First-principles data

amorphous InGaZnO4 of low density (5.24 g/cm³), O atom (of a hydroxyl; neighbours In at 2.22 Å (which has 5 O), In at 2.25 Å (6 O), In at 2.30 Å (5 O); H at 0.969 Å; 0.97 Å from the defect) at interstitial H (charge +1; as a hydroxyl; nearest metals In at 2.6 Å, In at 2.7 Å, In at 2.7 Å, Zn at 2.7 Å and Zn at 3.6 Å) by r2SCAN (remark: such values missed their lab check; a learned potential made the glass) -> quadrupole coupling C_Q of ¹⁷O -6.36 MHz, field-gradient asymmetry η 0.44